First-principles data

We ran HSE06+D3 on C2H6Cl5SeTa in Cmc21 (at 0.5 GPa) and found that its atomic volume is 17.1 Å^3/atom.
When Pd₇Al in P1̄, no. 2 is calculated with PBEsol, the atomic volume is 14.4 Å^3/atom.